* Ga6P3AsSb2 in P3m1, neutral Sb vacancy (site 2 of 2), 36-atom cell: DFT-PBEsol calculated electronic gap between occupied and empty levels 0.000 eV
* ScAlO3 perovskite, Fe substituting for Al, sublattice concentration 1/8: DFT (LDA) calculated electronic gap between occupied and empty levels 0.871 eV
* Ge-III, substitutional Ta dopant (site 2 of 2), 8.33% Ta doping: DFT-HSE06 calculated electronic gap between occupied and empty levels 0.000 eV
* ordered Sn0.1875Ge0.4375Si0.375 in Cm: DFT-r2SCAN calculated electronic gap between occupied and empty levels 0.000 eV
* ordered In0.5Ga0.5Se0.5Te0.5 in P63mc, Pb substituting for In, sublattice concentration 1/8: HSE06+D3(BJ) calculated electronic gap between occupied and empty levels 0.000 eV
* ScAsSe in I4/mmm, neutral As vacancy defect, periodic cell with 30 atoms: DFT-HSE06 calculated electronic gap between occupied and empty levels 0.000 eV
* Sn3GeSi2 in P3m1, P substituting for Sn (site 5 of 6), sublattice concentration 1/18: DFT-HSE06 calculated electronic gap between occupied and empty levels 0.000 eV
* Ti2SnPtS8 in P3m1, neutral antisite Sn on the S sublattice (site 5 of 8), periodic cell with 36 atoms: DFT-HSE06 calculated electronic gap between occupied and empty levels 0.000 eV
* EuBrI in Pnma, neutral Br vacancy defect, periodic cell with 24 atoms: DFT-HSE06 calculated electronic gap between occupied and empty levels 0.704 eV, total spin magnetic moment of the cell 57 μB, largest on-site spin moment 6.780 μB
* SnMoSe4, Te substituting for Se (next to 2 Mo and 1 Sn) in a sheet, sublattice concentration 1/24: DFT-PBEsol calculated electronic gap between occupied and empty levels 0.000 eV
* stannite Cu2CdGeTe4, Pt substituting for Cd, sublattice concentration 1/4: DFT-HSE06 calculated electronic gap between occupied and empty levels 0.000 eV
* SnSi3 in P-4m2, neutral Si vacancy (next to 4 Si), 32-atom cell: DFT-PBEsol calculated electronic gap between occupied and empty levels 0.000 eV
* ordered Cd0.5Hg0.5S0.25Se0.75 in P3m1: DFT-r2SCAN calculated electronic gap between occupied and empty levels 0.082 eV
* Ta2RuSi2 in C2/m: DFT-HSE06 calculated electronic gap between occupied and empty levels 0.088 eV
* AgSbS in Pnma, P substituting for S, sublattice concentration 1/8: DFT-PBEsol calculated electronic gap between occupied and empty levels 0.000 eV
* CsRbCdHgSb2 in P3m1, In substituting for Hg, 1 in 4: DFT-HSE06 calculated electronic gap between occupied and empty levels 0.000 eV